Computed values

r²SCAN+rVV10 gives a sheet of CoCl3 in C2/m (2 layers) an EA of 5.42 eV.
HSE06 hybrid DFT predicts that a neutral O vacancy (next to 2 Hf and 1 Ti) in Ge1 Hf2 O8 Ti1 in #10 (supercell of 24 atoms) has an average displacement of first-nearest-neighbor atoms away from the defect site of -0.032 Å and a largest host-atom relaxation distance of 0.153 Å.
PET-OMAD-S+D3(BJ) (machine-learned potential) gives a sheet of Sc2Se3 in P-3m1 (1 layer) an energy of cleavage of 0.59 J m-2.
r²SCAN+rVV10 predicts that the neutral In self-interstitial in In4 S1 Se3 in #44 (32-atom supercell, elemental reference states) (remark: doubtful: the cells may differ in a second way, such as a distortion that only some of them made, so their differences needn't come from the stated change) has an energy of formation of 1.78 eV.
PET-MAD-S 1.6 (machine-learned potential) predicts that Ag3 Au1 Bi2 In2 Sn2 in #156 has a highest zone-center phonon frequency of the computed cell of 167.0 1/cm.
DFT (PBEsol) gives a slab cut parallel to the (001) plane of Cr2 S4 Zr1 (slab thickness of about 11 Å, indexed in the ordered cell, S atoms nearest the surface replaced with O) a calculated Eg of 0.00 eV.
HSE06 hybrid DFT gives Sc substituting for vanadium in tetragonal rutile vanadium dioxide (1-in-8 replacement) a DOS near EF (about ±0.4 eV) of 0.039 states/eV per atom, a degree of spin polarisation around EF of 100 %, a total magnetization of the cell of 6 Bohr magnetons and a largest local spin magnetic moment μ_spin of 1.026 Bohr magnetons.
HSE06 hybrid DFT gives Cu2 S3 Si1 (010) in #43 (thickness t = 11.0 Å) an EA of 3.92 eV.
BEEF-vdW predicts that a sheet of TaMoReSe6 in Cm (3 layers) has a calculated Eg of 0.83 eV.
PBEsol+DMFT predicts that the (11-20) surface of Na2LiCoH6 in P-3m1 (10.0 Å film) has a largest lasting magnetic moment of any d shell in the paramagnetic regime of 0.052 Bohr magnetons and a largest instantaneous d-shell moment m_inst of 1.174 Bohr magnetons.
HSE06 hybrid DFT gives Fe3 Ga4 Mn4 Ni4 Ru1 in #215 (remark: doubtful) a V/N of 13.1 Å³ per atom.
r²SCAN+SOC predicts that Ag1 Pt1 Ru2 (11-20) in #160 (thickness t = 8.1 Å) has a DOS near EF (about ±0.2 eV) of 1.015 states/eV per atom.
r2SCAN meta-GGA predicts that Al1 As2 Ga5 Sb4 in #6 has a lattice parameter along the a axis of 7.329 Å, a unit cell dimension b of 4.239 Å and a lattice parameter c of 10.36 Å.
N12 predicts that Nb substituting for Hf (13-fold site) in Hf6 Rh1 Sn2 in #189 (1-in-18 replacement) has a substitution energy E_sub of 0.44 eV.
r2SCAN meta-GGA gives the (100) surface of BaScSi in P4/nmm (9.5 Å film) an E_vac − EF of 2.83 eV.
HISS gives Ag3 Te1 (0001) in #194 (thickness t = 9.5 Å) (remark: doubtful: it includes the strain energy of another functional's geometry) a γ_surf of 0.55 J m-2.